clean (-111)-oriented monoclinic HfO2 surface, C atom (bonded to H, 2 C and Mg; one of 3 alike) of intact adsorbed MgCp2, adsorption density 0.76 nm⁻²; HSE06 ΔSCF on r2SCAN+rVV10 geometries (remark: not checked against measurements; partly dissociated, with a bond stretched by over 18%); chemical shift of the C 1s binding energy against C with H, 2 C and Mg neighbours in magnesocene vapour: -0.69 eV